DFT results

formula & symmetry & system & functional & result \\
\hline
TiNi5Pt6 & Cmmm & - & r2SCAN with spin–orbit coupling & magnetocrystalline anisotropy K 2.37 MJ/m³; E$_{MCA}$ 0.48 meV per magnetic atom; anisotropy field B$_{a}$ 16 T; magnetic hardness parameter κ 4.64; theoretical maximum energy product 28 kJ/m³; spin magnetisation 0.37 T \\
PdRhCo$_{2}$ & P4/mmm & - & r²SCAN & Co 3d orbital occupancy per atom 7.6; band center ε_3d − E$_{F}$ of occupied Co states -2.94 eV; Rh 4d orbital occupancy per atom 8.3; band center ε_4d − E$_{F}$ of occupied Rh states -3.02 eV; Pd 4d orbital occupancy per atom 9.3; band center ε_4d − E$_{F}$ of occupied Pd states -3.40 eV \\
Sn$_{2}$FeLa$_{6}$ & Fm$\bar{3}$m & 119Sn Mössbauer effect & r²SCAN & isomer shift (IS) at the Sn site relative to CaSnO$_{3}$ or SnO$_{2}$ 1.78 mm/s; Mössbauer quadrupole splitting of tin 0.00 mm/s \\
ZnAg$_{3}$Pd$_{4}$ & I4/mmm & - & r²SCAN & bare Drude plasma energy 5.52 eV; smallest principal Drude plasma energy ħω_p 5.30 eV; negative of the ratio of the real to the imaginary part of the permittivity at 633 nm 0.38; fraction of incident sunlight absorbed by an opaque specimen 37 %; visible light transmittance of a 10 nm film 27 %; spectral width of the hyperbolic regime 0.00 eV \\
Pd$_{4}$Ca$_{3}$Ge$_{4}$ & Immm & - & r²SCAN & bulk resistivity times mean free path along the axis where the product is largest 35.4 ×10⁻¹⁶ Ω m² \\
Pt$_{3}$IrZr$_{2}$Si$_{4}$ & P$\bar{4}$m2 & - & r²SCAN & elastic tensor component C$_{11}$ 307 GPa; elastic tensor component C$_{12}$ 161 GPa; elastic tensor component C$_{13}$ 141 GPa; elastic tensor component C$_{33}$ 346 GPa; elastic tensor component C$_{44}$ 87.5 GPa; elastic tensor component C$_{66}$ 140 GPa \\
Sr3MnSi2O8 & P-3m1 & - & r2SCAN+U shifted to the HSE06 gap & long-wavelength limit of the optical refractive index n$_{∞}$ 1.75; high-frequency dielectric constant ε$_{∞}$ 3.08; refractive index at 589 nm 1.77; long-wavelength Δn 0.042; birefringence Δn at 589 nm 0.043; Abbe number V$_{d}$ 56 \\
GaCu$_{5}$Se$_{6}$ & Fmm2 & - & r²SCAN & Cu 3d orbital occupancy per atom 9.6; band center ε_3d − E$_{F}$ of occupied Cu states -2.46 eV; Ga 4s orbital occupancy per atom 1.1; band center ε_4s − E$_{F}$ of occupied Ga states -7.50 eV; Ga 4p orbital occupancy per atom 1.7; Se 4p orbital occupancy per atom 4.7 \\